At the r2SCAN+D3(BJ)-ATM level, monoclinic BaCF (C2/m) shows a mean electron mass of 0.88 electron masses.
According to DFT-PBEsol, NaPS2 (R3m) has a mean electron mass of 0.22 electron masses.
According to MS0, orthorhombic Al₄GaN₃O₃ (Pmm2) has a mean electron mass of 0.36 electron masses.
At the DFT (r2SCAN) level, rhombohedral InBiTe₂ (R3m) shows a mean electron mass of 0.23 electron masses.
According to rVV10, rhombohedral WMoO₄ (R3m) has a mean electron mass of 0.67 electron masses.
According to DFT (r2SCAN), rhombohedral Mg₄SSeTe₂ (R3m) has a mean electron mass of 0.24 electron masses.
At the DFT-PBEsol level, monoclinic K₃BAsP (Cc) shows a mean electron mass of 0.61 electron masses.
According to DFT (r2SCAN), monoclinic Mg₄ZnCdO₆ (C2/m) has a mean electron mass of 0.31 electron masses.
According to PBEsol+D3(BJ), tetragonal Cs₂AlF₅ (P4/mmm) has a mean electron mass of 0.60 electron masses.
According to r2SCAN+rVV10, triclinic LuBr₂Cl (P1) (remark: doubtful) has a mean electron mass of 1.45 electron masses.
At the DFT (LDA) level, orthorhombic KInP₂S₆ (Imm2) shows a mean electron mass of 0.44 electron masses.
At the DFT (r2SCAN) level, monoclinic BaAgBiSeS₂ (Pm) shows a mean electron mass of 0.37 electron masses.